otherwise hydrogen-terminated Si(110) surface, band of the Si-Cl stretch of Cl bonded to Si (mixed with the motion of the slab's own bonds; one mode per cell) at the reacting site after the step SiHCl3(g) → SiHCl2* + Cl* (at two bonded surface atoms (bare Si and bare Si)), A_cell = 1.3 nm² / rev-vdW-DF2 (remark: not checked against measurements; the product may have lower forms) / per-cell infrared absorption intensity for light polarized normal to the surface: 2.0 km/mol
OH-terminated amorphous SiO2 (4.1 OH nm⁻²), band of the C-C stretch of CH bonded to two C and Hf (mixed with the skeletal bend at Hf bonded to five C, two N and O; the lower in wavenumber of 2 such; one mode per cell) at the reacting site before the step O-H* + O-Hf(C5H5)(NMe2)2* → (O)2Hf(C5H5)(NMe2)* + HNMe2 (earlier: HfCp(NMe2)3 binds at O-H and loses NMe2 as HNMe2), A_cell = 1.5 nm² / DFT (PBEsol) (remark: not checked against measurements; one small patch, and a learned potential made the glass) / per-cell infrared absorption intensity for light polarized normal to the surface: 0.4 km/mol